DFT results

When the band of the In-O stretch of O bonded to In and Mo (mixed with the skeletal bend at Mo bonded to As, Cl and two O; skeletal bend at In bonded to three As and O; one mode per cell) at the reacting site after the step MoO2Cl2 → MoO2Cl* + Cl* on pristine InAs(110) (1.6 nm² per periodic cell) is calculated with GGA-PBEsol (remark: the product may have lower forms), the mean length of the stretching bonds is 2.441 Å.
When a surface Zr atom (bonded to 6 O, and to N of the adsorbate; 1.3 Å below the adsorbate-free surface's top heavy atom) beside the adsorbed product of the step O-H* + O-Hf(NMe2)3* → (O)2Hf(NMe2)2* + HNMe2 (earlier: Hf(NMe2)4 binds at O-H and loses NMe2 as HNMe2) on hydroxylated (-111) face of monoclinic-phase ZrO$_2$ bearing 4.5 bridging OH groups per square nanometer (coverage = 0.75/nm2) is calculated with PBEsol ΔSCF on r2SCAN+rVV10 geometries (remark: its lab check passed, but had no case like this; its calibration, in a metal, may not carry over; the product may have lower forms; less sure for a transition metal in a compound), the core-level Zr 3d5/2 binding energy (from the vacuum level of the adsorbate-free surface, calibrated to one measured line) is 185.67 eV.